Calculated properties

When Os on Cu's site in CuAl2 (I4/mcm) is calculated with r2SCAN meta-GGA, the QTAIM atomic charge q(Os) is -4.73 e, the atomic magnetic moment of osmium is 0 μ_B, the relaxation volume ΔV_rel is 5.1 Å3, the shortest osmium-copper distance is 2.51 angstrom and the shortest osmium-aluminum distance is 2.54 angstrom.
We ran r2SCAN meta-GGA on Os diffusion via vacancies in RuAl (Pm-3m, cubic) (substituting for Al, as a complex with a vacant Al site) (remark: in the lowest pair an atom of Ru has filled the Al vacancy and left its own site empty) and found that its osmium Bader net charge in the minimum-energy state is -0.27 e, its μ(Os) in the lowest-energy state is 0.02 μ_B, its relaxation volume in the lowest-energy state is -0.9 Å3, its minimum Os-Ru distance in the ground state is 2.52 angstrom and its minimum Os-Al distance in the ground state is 2.89 angstrom.
We ran r2SCAN meta-GGA on Os migration by the vacancy mechanism in Mo3Al (Pm-3n) (on Mo's site, paired with a vacancy of Mo) and found that its osmium Bader net charge in the minimum-energy state is -2.09 e, its μ(Os) in the lowest-energy state is 0 μ_B, its relaxation volume in the lowest-energy state is -6.2 Å3, its minimum Os-Mo distance in the ground state is 2.49 angstrom and its minimum Os-Al distance in the ground state is 2.71 angstrom.
When Os diffusion via vacancies in TiSi2 (Cmcm, orthorhombic) (replacing titanium, paired with a titanium vacancy, with a < c < b) is calculated with r2SCAN meta-GGA, the QTAIM (Bader) net atomic charge of Os at the saddle point is -1.90 e, the m_Os at the TS is 0 μ_B, the relaxation volume ΔV_rel at the transition state is 12.8 Å3, the shortest Os-Si interatomic distance at the saddle point is 2.28 angstrom and the shortest Os-Ti interatomic distance at the saddle point is 2.88 angstrom.
We ran r2SCAN meta-GGA on Os_i migration in MoN (Pnma, orthorhombic) (b < c < a) and found that its osmium Bader net charge in the minimum-energy state is 0.45 e, its μ(Os) in the lowest-energy state is 0 μ_B, its relaxation volume in the lowest-energy state is 22.5 Å3, its minimum Os-N distance in the ground state is 1.90 angstrom and its minimum Os-Mo distance in the ground state is 2.47 angstrom.